DFT results

Q: What does PET-OMat-S (machine-learned potential) give for NaAgZnSiTe4 (space group I-4)?
A: The Hill shear modulus is 8.60 GPa, the VRH Young's modulus is 23.64 GPa, the elastic stiffness constant C11 is 46.45 GPa, the elastic stiffness constant C12 is 28.22 GPa, the elastic stiffness constant C13 is 27.50 GPa and the elastic stiffness constant C33 is 31.98 GPa.